Within HSE06, NaGaTe2 in I4/mcm is found to have a calculated direct gap E$_g$,dir of 1.092 eV.
Within DSH+SOC, cubic Br1 Cl3 Li4 in Pm-3m (under biaxial strain of +2.4% in the (001) plane, other dimensions fixed) is found to have a calculated direct gap E$_g$,dir of 8.685 eV.
Within GGA-PBEsol, LiAg3HfSe4 in P-43m is found to have a calculated direct gap E$_g$,dir of 1.434 eV.
Within GLLB-SC, MgTiSe3 in R-3 is found to have a calculated direct gap E$_g$,dir of 1.295 eV.